Relaxed structures from a DFT study of the recoil ejection of H from the surface of initially bare Mo(110), then modified (added H: 28.6 per nm²)

They can include metastable forms, forms that only their symmetry keeps from distorting, and reference structures, such as a clean host or a free molecule. Many lattices were held, and may come from another functional. Learned potentials proposed many of the starting structures, and made any amorphous part.

A slab (24 H and 60 Mo atoms), relaxed in r2SCAN with the first 24 atoms held:
84
Lattice="10.4275 0 0 -3.7918 8.0437 0 0 0 25.9" pbc="T T F"
Mo 1.422 0.67 2
Mo 6.636 0.67 2
Mo -0.948 2.011 2
Mo 4.266 2.011 2
Mo 1.896 3.352 2
Mo 7.11 3.352 2
Mo -0.474 4.692 2
Mo 4.74 4.692 2
Mo -2.844 6.033 2
Mo 2.37 6.033 2
Mo 0 7.373 2
Mo 5.214 7.373 2
Mo 0 0 4.223
Mo 5.214 0 4.223
Mo 2.844 1.341 4.223
Mo 8.058 1.341 4.223
Mo 0.474 2.681 4.223
Mo 5.688 2.681 4.223
Mo -1.896 4.022 4.223
Mo 3.318 4.022 4.223
Mo 0.948 5.363 4.223
Mo 6.162 5.363 4.223
Mo -1.422 6.703 4.223
Mo 3.792 6.703 4.223
Mo 1.416 0.679 6.43
Mo 9.468 2.007 6.437
Mo 1.894 3.342 6.439
Mo -0.47 4.696 6.432
Mo 4.746 4.688 6.444
Mo 2.38 6.031 6.431
Mo -0.005 7.371 6.446
Mo 6.612 0.653 6.474
Mo 4.262 2.02 6.452
Mo 7.117 3.357 6.46
Mo -2.83 6.04 6.476
Mo 5.221 7.389 6.451
Mo 0.94 5.353 8.616
Mo -1.433 6.72 8.65
Mo 5.244 0.002 8.663
Mo 10.414 -0.001 8.703
Mo 2.822 1.323 8.656
Mo 8.076 1.361 8.689
Mo 0.476 2.681 8.661
Mo 5.638 2.654 8.666
Mo 3.317 4.034 8.683
Mo 8.513 3.998 8.689
Mo 6.174 5.395 8.682
Mo 3.802 6.677 8.669
H 5.9 4.006 9.939
H 0.713 6.54 10.041
H 3.203 0.442 10.308
H 5.008 0.258 10.59
H -1.26 6.522 10.589
Mo 1.842 3.298 10.721
Mo 6.787 0.758 10.761
Mo -0.401 4.823 10.878
Mo 5.203 7.353 10.867
Mo 1.432 0.662 11.049
Mo 4.276 1.963 11.033
Mo -0.921 2.05 10.953
Mo 7.333 3.394 10.998
Mo 4.466 4.616 11
Mo 7.441 5.948 10.968
Mo 2.374 6.069 10.95
H 0.167 3.312 11.796
H 1.271 4.853 11.786
H 3.485 7.29 11.829
H 8.413 0.786 11.891
H 2.547 1.971 11.891
H 6.038 2.163 11.868
H 5.689 5.812 11.915
H 6.833 7.478 11.916
H 0.247 1.401 12.262
H 8.493 2.824 12.32
H 4.323 3.299 12.331
H 7.412 4.68 12.348
H 3.339 5.258 12.319
Mo -0.412 7.167 12.27
H 1.453 6.885 12.374
H 4.287 0.816 12.512
H -0.58 5.413 12.661
H 1.967 0.167 12.751
H -1.298 6.709 13.596
H 0.152 7.298 13.858
